Calculated properties

Compound & Symmetry & System & Functional & Result \\
\hline
Ba₂Fe₆Cu₃As₇ & Imm2 & - & r²SCAN & atomic volume 19 Å^3/atom \\
CsTlSn & P-43m & - & r²SCAN & ΔHf 0.0 eV per atom \\
SrMgMn2O4 & I-42m & - & r²SCAN & calculated Eg 0.5 eV \\
W₂Ni₃Si & R-3m & - & GGA-PBE & calculated density 12.88 g/cm^3; energy above the lowest-energy combination of other phases -5 meV atom⁻¹; cohesive energy (E_coh) 6.24 eV per atom; density of states at the Fermi level 0.95 per eV per atom \\
ZnFe₄N₅ & I-4 & - & r²SCAN & calculated density 5.47 g/cm^3; energy above the lowest-energy combination of other phases 43 meV atom⁻¹; cohesive energy (E_coh) 4.49 eV per atom; density of states at the Fermi level 0.34 per eV per atom \\
EuS₃ & P-42₁m & - & r²SCAN+D3 & net magnetization 1.8 μB/atom \\
HfCl₂ (hafnium dichloride) & Pnma & - & HSE & calculated minimum vertical gap between the valence and conduction bands 1.32 eV \\
CoAlH₆ & R-3 & start: HSE06 & derived from G₀W₀@HSE06 & lowering of the HSE06 energy gap Eg by one-shot GW -0.44 eV \\
CoMnF₆ & C2 & - & r²SCAN+U & maximum atomic magnetic moment μ_max 3.24 Bohr magnetons; lowest energy among non-FM spin configurations, referenced to FM -84 meV per magnetic atom \\
Li₃BiO₄ & P2/c & - & GGA-PBE & net magnetization 0.0 μB/atom \\
GdO(OH) & Pmn21 & compare: structure & RPBE & V_RPBE 12.04 Å^3/atom; RPBE formation energy -2.394 eV per atom; maximum atomic moment m_max at the RPBE level 6.82 Bohr magnetons \\
Rb₂PtH₄ & I4/mmm & - & HSE & calculated minimum vertical gap between the valence and conduction bands 3.72 eV \\